Simulation summary

| Compound | Case | Theory | Remark | Result |
|---|---|---|---|---|
| process HF + SiHF2(SiH3) → SiF3(SiH3) + H2 in the aqueous phase | un-ionized molecules at 1 M in pure water, without explicit solvation | ωB97M-V/C-PCM//B3LYP-D4 | checked against only a few measurements | Gibbs energy of reaction at 25 °C -126.8 kJ/mol |
| reaction H2SO4 + Si(OH)3(NHSiH3) → SiH3(NH2) + Si(OH)3(OS(O)2(OH)) in water | un-ionized molecules at 1 M in pure water, without explicit solvation | PBE0-D3(BJ)/SMD//B3LYP-D4 | checked against only a few measurements | Gibbs energy of reaction at 25 °C -20.9 kJ/mol |
| the aqueous reaction H2O2 + GeHF2(GeH3) → H2O + GeF2(OH)(GeH3) | undissociated molecules at 1 mol/L in pure water, no explicit solvent | ωB97M-V/SMD//B3LYP-D4 | checked against only a few measurements | Gibbs energy of reaction at 25 °C -386.0 kJ/mol; electronic energy of reaction -400.5 kJ/mol |
| conversion of HCl + Si(OH)3(OB(OH)2) to BCl(OH)2 + Si(OH)4 in water | un-ionized molecules at 1 M in pure water, without explicit solvation | ωB97M-V/C-PCM//B3LYP-D4 | checked against only a few measurements | Gibbs energy of reaction at 25 °C 31.0 kJ/mol |
| process HF + GeH2F(GeH3) → GeHF2(GeH3) + H2 in the aqueous phase | un-ionized molecules at 1 M in pure water, without explicit solvation | PBE0-D3(BJ)/SMD//B3LYP-D4 | checked against only a few measurements; the continuum hydrates HF too weakly | Gibbs energy of reaction at 25 °C -36.1 kJ/mol |
| aqueous reaction HF + H14Si9 (SMILES [SiH2]1[SiH]2[SiH2][SiH]3[SiH2][SiH]1[SiH2][SiH]3[SiH2]2) → H15FSi9 (SMILES F[SiH]1[SiH2][SiH]2[SiH2][SiH2][SiH2][SiH]([SiH2]1)[SiH2]2) | un-ionized molecules at 1 M in pure water, without explicit solvation | DLPNO-CCSD(T)/CBS//B3LYP-D4 plus ωB97M-V/SMD solvation | checked against only a few measurements; the continuum hydrates HF too weakly | Gibbs energy of reaction at 25 °C -62.5 kJ/mol |
| process HF + SiF2(NH2)2 → NH3 + SiF3(NH2) in the aqueous phase | un-ionized molecules at 1 M in pure water, without explicit solvation | ωB97M-V/C-PCM//B3LYP-D4 | checked against only a few measurements | Gibbs energy of reaction at 25 °C -66.0 kJ/mol |
| process HF + Si(OH)3(OBF2) → BF3 + Si(OH)4 in the aqueous phase | un-ionized molecules at 1 M in pure water, without explicit solvation | PBE0-D3(BJ)/SMD//B3LYP-D4 | ωB97M-V favors borates' fluorination far too much, to judge by measurements; the continuum hydrates HF too weakly | Gibbs energy of reaction at 25 °C -12.0 kJ/mol |
| conversion of HF + Ti(OH)3(OSi(OH)3) to Si(OH)4 + TiF(OH)3 in water | un-ionized molecules at 1 M in pure water, without explicit solvation | ωB97M-V/C-PCM//B3LYP-D4 | checked against only a few measurements | Gibbs energy of reaction at 25 °C -42.2 kJ/mol |
| process H2O + Si(OH)(GeH3)2(SiH3) → Si(OH)2(GeH3)2 + SiH4 in the aqueous phase | un-ionized molecules at 1 M in pure water, without explicit solvation | LC-ωPBE-D3(BJ)/SMD//B3LYP-D4 | checked against only a few measurements | Gibbs energy of reaction at 25 °C -87.5 kJ/mol |
| the aqueous reaction H2O + Nb(O)(OH)2(ONb(O)(OH)2) → Nb(O)(OH)3 + Nb(O)(OH)3 | undissociated molecules at 1 mol/L in pure water, no explicit solvent | DLPNO-CCSD(T)/CBS//B3LYP-D4 plus ωB97M-V/SMD solvation | checked against only a few measurements | Gibbs energy of reaction at 25 °C 16.7 kJ/mol |
| the aqueous reaction HBr + Ga(OH)2(OGa(OH)2(H2O))(H2O) → GaBr(OH)2(H2O) + Ga(OH)3(H2O) | undissociated molecules at 1 mol/L in pure water, no explicit solvent | ωB97M-V/C-PCM//B3LYP-D4 | checked against only a few measurements | Gibbs energy of reaction at 25 °C -24.1 kJ/mol |
| process HF + Si(OH)(AsH2)(SiH3)2 → SiF(OH)(AsH2)(SiH3) + SiH4 in the aqueous phase | un-ionized molecules at 1 M in pure water, without explicit solvation | r2SCAN-D4/SMD//B3LYP-D4 | checked against only a few measurements; the continuum hydrates HF too weakly | Gibbs energy of reaction at 25 °C -134.1 kJ/mol |
| process HF + Si(OH)3(OSiH3) → H2O + SiF(OH)2(OSiH3) in the aqueous phase | un-ionized molecules at 1 M in pure water, without explicit solvation | DLPNO-CCSD(T)/CBS//B3LYP-D4 plus ωB97M-V/SMD solvation | checked against only a few measurements; the continuum hydrates HF too weakly | Gibbs energy of reaction at 25 °C -34.0 kJ/mol |
| the aqueous reaction H2O + GeH3(GeH3) → GeH4 + GeH3(OH) | undissociated molecules at 1 mol/L in pure water, no explicit solvent | PBE0-D3(BJ)/SMD//B3LYP-D4 | checked against only a few measurements | Gibbs energy of reaction at 25 °C 15.5 kJ/mol |
| process H2O2 + InCl2(SbH2)(H2O) → H2O + InCl2(OSbH2)(H2O) in the aqueous phase | un-ionized molecules at 1 M in pure water, without explicit solvation | ωB97M-V/C-PCM//B3LYP-D4 | checked against only a few measurements | Gibbs energy of reaction at 25 °C -264.0 kJ/mol |
| the aqueous reaction H2O + In(OH)2(NH2)(H2O) → NH3 + In(OH)3(H2O) | undissociated molecules at 1 mol/L in pure water, no explicit solvent | ωB97M-V/C-PCM//B3LYP-D4 | checked against only a few measurements | Gibbs energy of reaction at 25 °C 35.2 kJ/mol |
| aqueous reaction HF + H6O10Si6 (SMILES O[Si]12O[SiH]3O[SiH]4O[SiH](O3)O[SiH](O[SiH](O4)O1)O2) → H7FO10Si6 (SMILES O[SiH]1O[SiH]2O[SiH](O1)O[SiH]1O[SiH](O2)O[Si](O)(F)O1) | un-ionized molecules at 1 M in pure water, without explicit solvation | PBE0-D3(BJ)/SMD//B3LYP-D4 | checked against only a few measurements; the continuum hydrates HF too weakly | Gibbs energy of reaction at 25 °C -16.5 kJ/mol |
| the aqueous reaction HCl + Ge(OH)3(NHGeH3) → GeH3(NH2) + GeCl(OH)3 | undissociated molecules at 1 mol/L in pure water, no explicit solvent | ωB97M-V/SMD//B3LYP-D4 | checked against only a few measurements | Gibbs energy of reaction at 25 °C -40.9 kJ/mol; electronic energy of reaction -42.6 kJ/mol |
| process HF + SiH2(OH)(AsH2) → SiH2F(OH) + AsH3 in the aqueous phase | un-ionized molecules at 1 M in pure water, without explicit solvation | DLPNO-CCSD(T)/CBS//B3LYP-D4 plus ωB97M-V/SMD solvation | checked against only a few measurements; the continuum hydrates HF too weakly | Gibbs energy of reaction at 25 °C -113.5 kJ/mol |
| reaction H3PO4 + In(OH)2(NH2)(H2O) → NH3 + P(O)(OH)2(OIn(OH)2(H2O)) in water | un-ionized molecules at 1 M in pure water, without explicit solvation | PBE0-D3(BJ)/SMD//B3LYP-D4 | checked against only a few measurements | Gibbs energy of reaction at 25 °C -9.2 kJ/mol |
| process SiH2F(SiH3) + H2O → SiH2F(OH) + SiH4 in the aqueous phase | un-ionized molecules at 1 M in pure water, without explicit solvation | LC-ωPBE-D3(BJ)/SMD//B3LYP-D4 | checked against only a few measurements | Gibbs energy of reaction at 25 °C -107.1 kJ/mol |
| aqueous reaction H3PO4 + Ga(OH)2(OGaF2(H2O))(H2O) → P(O)(OH)2(OGaF2(H2O)) + Ga(OH)3(H2O) | un-ionized molecules at 1 M in pure water, without explicit solvation | LC-ωPBE-D3(BJ)/SMD//B3LYP-D4 | checked against only a few measurements | Gibbs energy of reaction at 25 °C 9.7 kJ/mol |
| the aqueous reaction HCl + Zn(OH)(OZn(OH)(H2O)2)(H2O)2 → ZnCl(OH)(H2O)2 + Zn(OH)2(H2O)2 | undissociated molecules at 1 mol/L in pure water, no explicit solvent | DLPNO-CCSD(T)/CBS//B3LYP-D4 plus ωB97M-V/SMD solvation | checked against only a few measurements | Gibbs energy of reaction at 25 °C -59.8 kJ/mol |